Calculated properties

monoclinic RbKWO$_4$ in C2/m by GGA-PBEsol => atomic volume 19.2 Å^3/atom